First-principles data

aqueous cleavage of the Ga-O bond of Ga(OH)2(H2O)-OGa(OH)2(H2O) (a cluster model of Ga2O3) by oxalic acid, 3 further explicit waters, etchant at 1 mol/L, a path on which the metal first binds the new group by ωB97M-V/SMD//B3LYP-D4 (remark: this method missed its lab check; includes the metal's uptake of water; the metal may hold too few waters; forms with a further bridge, which can be much lower, were left out) -> electronic energy of the reactant complex relative to the separated reactants -99.3 kJ/mol, electronic energy of the first transition state relative to the separated reactants (Ga-O forms) -86.5 kJ/mol, electronic energy of the first intermediate relative to the separated reactants (with the bond whole and a new group other than water on the metal) -122.6 kJ/mol, electronic energy of the second intermediate relative to the separated reactants (with the bond whole and a new group other than water on the metal) -175.9 kJ/mol, electronic energy of the third transition state relative to the separated reactants (Ga-O breaks and H transfer) -110.9 kJ/mol, electronic energy of the product complex relative to the separated reactants -139.8 kJ/mol